Calculated properties

transition state of the gas-phase oxidative addition Rh(Me-amd)(CO) + H2O → RhH(Me-amd)(OH)(CO), singlet path; Me-amd: N,N'-dimethylacetamidinate | ωB97X-D3(BJ) | O···H separation in the bond undergoing cleavage: 1.53 Å | Mayer bond index of the breaking O···H bond: 0.31 | incipient Rh–O bond distance: 2.04 Å | MBO of the forming Rh–O bond: 0.58 | incipient Rh–H bond distance: 1.53 Å | MBO of the forming Rh–H bond: 0.75
single CO2 molecule on a pristine freestanding hexagonal SiO2 bilayer | rev-vdW-DF2 on r2SCAN+rVV10 geometries (remark: r2SCAN+rVV10 missed its lab check on the few such cases measured; partly strain, at r2SCAN+rVV10's lattice constant) | permeation transition-state energy relative to the gas phase: 0.74 eV | ΔE‡ for passage through the sheet from the physisorption well: 0.89 eV | height of the highest peak of the crossing energy profile above the well within the opening: 0.54 eV
a regular In-O bond near the interface of amorphous SiO2 on amorphous InGaZnO4 (model 2), 0.4 Å into the amorphous SiO2 from interface 1, total charge 0, reaction: In-O + H2O → In-OH + H-O | RPBE (remark: one path at one site in one model; the bonds that change differ from those named; an end point may not be fully relaxed; not checked against measurements) | ETS − E(site⁰) − E(H2O, gas): 2.42 eV
neodymium-doped wurtzite GaN (8.33% of cation sites), zero external stress, random alloy modelled by one Ga44Nd4N48 SQS | r2SCAN (remark: not checked against measurements) | a-axis lattice parameter: 3.250 Å | lattice constant c: 5.248 Å
monolayer SnSe2 on a polar monolayer of α-In2Se3-type Ga2Se3, 1×1 on 1×1 cells, the polar layer strained to fit, the polar layer's dipole away from SnSe2, which lies on its sixfold side | rev-vdW-DF2 with spin-orbit coupling (remark: not checked against measurements) | Ev(Γ) vs. top-surface vacuum level: -6.098 eV | layer 1 character of the valence-band maximum (bottom layer = 1): 4 % | layer 2 character of the valence-band maximum (bottom layer = 1): 96 % | energy of the conduction band bottom at 0.96 of the Γ-to-M distance, measured from the vacuum level above: -5.419 eV | layer-resolved CBM weight (layer 1, numbered bottom to top): 18 % | layer-resolved CBM weight (layer 2, numbered bottom to top): 82 %
TiO2 (space group #136), mode I cleavage on (110), tetragonal rutile crystal structure | r2SCAN (remark: this method missed its lab check; may depend on the slab's thickness; leaves out plastic flow and lattice trapping) | Griffith fracture toughness K_Ic (min. over crack front orientations): 0.66 MPa m^0.5 | maximum Griffith mode-I fracture toughness over crack-front directions: 0.79 MPa m^0.5
BH2Cl adsorbed on W(110) | detailed balance with unit sticking on rev-vdW-DF2 (remark: this method missed its lab check on binding energies) | log10(kd/s⁻¹) for desorption at 200 °C: -12.7 | log10(kd/s⁻¹) for desorption at 300 °C: -7.5 | log10(kd/s⁻¹) for desorption at 400 °C: -3.9
tetragonal PbTiO3 (space group P4mm), Cr on Pb's site | r2SCAN | unpaired electron number in the q = +3 state: 1 | unpaired electron number in the q = +1 state: 3 | unpaired electron number in the q = 0 state: 4 | Cr local moment for q = +3 (PAW sphere): 1.06 Bohr magnetons | Cr local moment for q = +1 (PAW sphere): 2.65 Bohr magnetons | Cr local moment for q = 0 (PAW sphere): 3.17 Bohr magnetons
an O vacancy near the interface of amorphous HfO2 on amorphous In3GaZn2O8, 1.2 Å into the amorphous HfO2 from interface 2, total charge 0, reaction: the O vacancy + H2 → 2 H on its cations | RPBE (remark: one path at one site in one model; an end point may not be fully relaxed; may include a change elsewhere in the stack; not checked against measurements) | energy of the reaction-path end point relative to the neutral site and H2 at infinite separation: 0.39 eV
O–H⁺ bonded proton at the (010)-plane 180° domain wall in Pca2₁ orthorhombic HfO2, tetragonal order retained and polar layers in registry across the DW, defect charge +1, site (0.25, 0.75, 0.25) of the nonpolar reference cell, O site coordination 3, 1 defect/53 Å² of DW, DW propagation by intra-tetrahedral O displacement | HSE06 on r2SCAN+rVV10 geometries (remark: not checked against measurements) | ΔE‡ for motion of the undefected domain wall, same area of wall: 0.254 eV
isolated system of one neutral zinc atom and one neutral tantalum atom, lowest-energy electronic solution found, vs. two non-interacting atoms | scalar-relativistic MP2 (remark: not checked against measurements; lacks spin-orbit coupling, which matters here) | interaction energy at a separation of 1.6 Å: 11.73 eV | interaction energy at a separation of 1.8 Å: 5.216 eV | interaction energy at a separation of 2 Å: 2.185 eV | interaction energy at a separation of 2.2 Å: 0.693 eV | interaction energy at a separation of 2.4 Å: 0.125 eV | interaction energy at a separation of 2.6 Å: -0.052 eV
non-crystalline In–Ga–Zn oxide with [In]:[Ga]:[Zn] = 5:1:3, O atom (bonded to 1 In and 3 Zn; 3.59 Å from the defect) at interstitial H (charge -1; as a hydroxyl; nearest metals Ga at 2.4 Å, Ga at 2.5 Å, In at 2.6 Å, Zn at 3.0 Å and In at 3.1 Å) | HSE06 on r2SCAN geometries (remark: such values missed their lab check; a learned potential made the glass; it may ionize in a larger cell; metals trap two of the electrons, and in HSE06 such forms are almost never as stable as charge +1; includes a lasting rearrangement of the glass) | ¹⁷O NMR quadrupolar coupling parameter C_Q: 2.44 MHz
perovskite SrHfO3 with 1 Al for Hf and 1 Ta for Hf in 8 formula units, lowest arrangement found, stress-free, space group P-1, pseudocubic axes a ≤ b ≤ c | PBEsol on r2SCAN+rVV10 geometries (remark: this method missed its lab check) | optical dielectric constant along the a axis: 4.46 | ε^∞_bb: 4.46 | c-axis electronic dielectric constant: 4.47
clean (0001) surface of ruthenium, reaction [CH3S]* + Ru(EtCp)2 → EtCp* + [CH3S]Ru(EtCp) (Ru(EtCp)2 = bis(ethylcyclopentadienyl)ruthenium) at a full inhibitor layer of methanethiol (bound by MeSH → CH3S* + ½ H2; 6.3 per nm²), simulation cell cross-section 1.57 nm² | r2SCAN+rVV10 (remark: not checked against measurements; from a constrained structure, not a true saddle) | ETS relative to the separated reactants: 4.00 eV | ΔE‡ (from the adsorbed state): 4.68 eV
rhombohedral LaAlO3 (space group R-3c), vacancy of La next to a vacancy of O, charge -1, atom: Al with 6 O at 1.86 to 1.95 Å, 3.2 Å from the defect | HSE06 ΔSCF on r2SCAN geometries (remark: such values missed their lab check, which had only other elements) | change in aluminum 2p binding energy from its perfect-crystal value: -0.14 eV
amorphous In-Ga oxide (In:Ga = 3:1), O atom (bonded to 4 In; 2.66 Å from the defect) at an O vacancy (charge +2; the missing O was bonded to 3 In; nearest metals In at 2.2 Å, In at 2.3 Å, In at 2.3 Å, In at 3.6 Å and In at 3.6 Å) | r2SCAN (remark: not checked against measurements; a learned potential made the glass; without the cell's charged background, about 0.2 eV higher per unit of positive charge; with the core hole its sign may differ) | ΔEB(O 1s, initial state) with respect to the pristine-film O average: 0.95 eV | ΔEB(O 1s, initial state) with respect to the same site in the defect-free cell: 0.73 eV